First-principles data

With LDA on rescaled PBEsol geometries, we obtain for the [1-10]-oriented step edge on the (110) face of Mo (space group Im-3m, #229) (one atomic layer in height, derived from (9 9 -2) without reconstruction, steps separated by terraces of width 14.1 Å) (remark: the same calculation in r2SCAN+rVV10 missed its lab check) a step formation energy per period of 818 meV and a step formation energy per length of 185.8 meV/Å.
Calculations on the step running along [1-210] that results from misorientation towards (10-10) on the (10-11) surface of Ru (space group P63/mmc, #194) (single-height step modelled by the stepped (40-43) surface without reconstruction, terraces 18.2 Å across ending in two closely spaced planes, edge termination ranked second in stability by PBEsol, whose most undercoordinated atom is 6-coordinate Ru) with LDA on rescaled PBEsol geometries (remark: the same calculation in r2SCAN+rVV10 missed its lab check; depends on the convention for the terraces' area, here their perpendicular projection) yield a step formation energy per period of 855 meV and a step formation energy per length of 319.5 meV/Å.
With r2SCAN+rVV10 on rescaled PBEsol geometries, we obtain for the step along [010] on the Al-ended (100) surface of NiAl (space group Pm-3m) (unreconstructed, one layer high, from the vicinal (401) surface with terraces 11.4 Å wide, second lowest-energy edge termination in PBEsol at midway chemical potentials, whose least coordinated atom is Al with 6 neighbours, with 0.5 more Al atoms per period than the crystal and its terraces would have) (remark: this method missed its lab check; may include a rearrangement that the flat terrace's cell can't make) a step formation energy per period (chemical potentials midway between the pure elements' limits) of 570 meV, a step formation energy per length (chemical potentials midway between the pure elements' limits) of 199.4 meV/Å, a step formation energy per period (Ni-rich, at pure Ni's chemical potential) of 914 meV and a step formation energy per period (Al-rich, at pure Al's chemical potential) of 225 meV.
With RPBE on rescaled PBEsol geometries, we obtain for the open [11-2] step on the (111) surface of cobalt silicide CoSi2 (fluorite structure, unreconstructed, full Si-Co-Si trilayer termination, stoichiometric single-layer step on vicinal (153), terrace width 5.6 Å, second most stable edge in PBEsol at midpoint chemical potentials, lowest-coordinated edge atom 5-fold Si) (remark: the same calculation in r2SCAN+rVV10 missed its lab check) a step formation energy per period of 1539 meV and a step formation energy per length of 233.3 meV/Å.
With DFT (PBEsol), we obtain for the [1-10]-oriented step edge on the (110) face of intermetallic RuAl (space group Pm-3m, #221) (stepped (5 5 -1) surface, terraces 14.9 Å across, non-reconstructed one-layer step, edge termination of second-lowest PBEsol formation energy with chemical potentials halfway between their limits, most undercoordinated atom Ru (7 neighbors), depleted in Al by 0.5 atoms per repeat length relative to bulk and terraces) (remark: the same calculation in r2SCAN+rVV10 missed its lab check) a step formation energy per period (chemical potentials midway between the pure elements' limits) of 1620 meV, a step formation energy per length (chemical potentials midway between the pure elements' limits) of 384.8 meV/Å, a step formation energy per period (Ru-rich, at pure Ru's chemical potential) of 1313 meV and a step formation energy per period (Al-rich, at pure Al's chemical potential) of 1927 meV.
With LDA on rescaled PBEsol geometries, we obtain for the [1-10]-oriented step edge on the (110) face of Cu (space group Fm-3m, #225) (one atomic layer in height, derived from (7 7 -1) without reconstruction, steps separated by terraces of width 12.5 Å) (remark: the same calculation in r2SCAN+rVV10 missed its lab check; not converged with the slab's thickness or the k-mesh) a step formation energy per period of 6 meV and a step formation energy per length of 2.3 meV/Å.